First-principles data

We ran r²SCAN+rVV10 on Al3CuPd2 in P4/mmm and found that its N(E) within ~0.2 eV of EF is 0.254 states/eV per atom.

When LuTiAl6 in P-6m2 is calculated with HSE06, the N(E) within ~0.2 eV of EF is 0.325 states/eV per atom.

We ran LDA+SOC on Co2Pt2CuAl in P4mm and found that its N(E) within ~0.2 eV of EF is 0.907 states/eV per atom, its largest local magnetic moment (spin contribution) is 1.797 μB and its largest single-atom μ_orb (magnitude) is 0.080 μB.

We ran LDA (VWN) on Ir5Ta in Cmmm ((001) plane strained biaxially by +1.5%, remaining dimensions unchanged) and found that its N(E) within ~0.2 eV of EF is 0.652 states/eV per atom.

We ran rVV10 on Ta6O in C2/m (+2.4% biaxial strain in the (001) plane) and found that its N(E) within ~0.2 eV of EF is 0.518 states/eV per atom.

We ran PBEsol on K3O4F in I4/mmm and found that its N(E) within ~0.2 eV of EF is 1.217 states/eV per atom.

We ran rev-vdW-DF2 on ordered Ti0.5Zr0.5B in Amm2 and found that its N(E) within ~0.2 eV of EF is 0.705 states/eV per atom and its average electron speed at the Fermi level is 3.140 10⁵ m/s.

We ran HSE06 on AlZnMoTi in Pmmm (using the TiMoAuAl cell parameters) and found that its N(E) within ~0.2 eV of EF is 0.314 states/eV per atom and its average electron speed at the Fermi level is 5.776 10⁵ m/s.

When Y2C in Cmcm is calculated with PBEsol, the N(E) within ~0.2 eV of EF is 0.931 states/eV per atom and the total-energy difference E − E_R-3m is 88.07 meV/atom.

We ran r²SCAN on Zr2N2Te in P6_3/mmc ((0001) biaxial strain, ε = -2%) and found that its N(E) within ~0.2 eV of EF is 0.105 states/eV per atom, its strain energy per atom is 13.08 meV/atom and its mean in-plane stress (negative in compression) is -6.441 GPa.

We ran HSEsol on TaGe2 in P6222 (+0.75% shear strain between [0001] and [1-100]) and found that its N(E) within ~0.2 eV of EF is 0.306 states/eV per atom, its strain energy per atom is 0.339 meV/atom and its shearing stress (τ) is 0.923 GPa.

We ran PBEsol on Ag4PdY in R3m and found that its N(E) within ~0.2 eV of EF is 0.532 states/eV per atom, its isotropic shear modulus μ (Hill approximation) is 41.34 GPa, its polycrystalline Young's modulus (Hill) is 110.7 GPa, its elastic tensor component C11 is 174.2 GPa, its elastic tensor component C12 is 92.91 GPa and its elastic tensor component C13 is 79.07 GPa.

We ran optB88-vdW on GaFe5 in C2/m and found that its N(E) within ~0.2 eV of EF is 0.623 states/eV per atom, its spin polarization near EF is 3.05 % and its largest local magnetic moment (spin contribution) is 2.291 μB.

When InNiAu2 in I-4m2 (using the Au2AgIn cell parameters) is calculated with PBEsol, the N(E) within ~0.2 eV of EF is 0.493 states/eV per atom, the average electron speed at the Fermi level is 6.431 10⁵ m/s, the largest local magnetic moment (spin contribution) is 0.000 μB, the ħω_p (directional average) is 5.738 eV, the ħω_p,ab is 5.117 eV and the unscreened plasma frequency along c is 6.811 eV.

We ran AM05 on V4WNb in F-43m (using the MnWV4 cell parameters) and found that its N(E) within ~0.2 eV of EF is 0.496 states/eV per atom.

When Ir2Ta in Cmcm is calculated with LDA (VWN)+SOC, the N(E) within ~0.2 eV of EF is 0.736 states/eV per atom.

We ran HSE06 on ordered Ti0.75Zr0.25 in P-6m2 and found that its N(E) within ~0.2 eV of EF is 0.544 states/eV per atom and its average electron speed at the Fermi level is 3.842 10⁵ m/s.

We ran PBEsol on MAX-phase V2CGe and found that its N(E) within ~0.2 eV of EF is 0.657 states/eV per atom.

When PtV2S4Se2 in P3m1 (using the Sn2PtS4Se2 cell parameters) is calculated with r²SCAN+D3(BJ), the N(E) within ~0.2 eV of EF is 0.539 states/eV per atom, the spin polarization near EF is 80.11 % and the largest local magnetic moment (spin contribution) is 1.495 μB.

We ran vdW-DF-cx on NiPtIr2 in I-4m2 and found that its N(E) within ~0.2 eV of EF is 1.175 states/eV per atom and its average electron speed at the Fermi level is 3.413 10⁵ m/s.

We ran HSE06 on NbW4 in I4/mmm and found that its N(E) within ~0.2 eV of EF is 0.269 states/eV per atom.

When PdTe2 in Pnnm (on the lattice of NiTe2) is calculated with r²SCAN, the N(E) within ~0.2 eV of EF is 0.502 states/eV per atom.

When AuCaSi in Pmma is calculated with optPBE-vdW (remark: doubtful), the N(E) within ~0.2 eV of EF is 0.302 states/eV per atom.

When CoCu8 in I4/mmm is calculated with r²SCAN, the N(E) within ~0.2 eV of EF is 0.336 states/eV per atom, the spin polarization near EF is -9.48 % and the largest local magnetic moment (spin contribution) is 1.861 μB.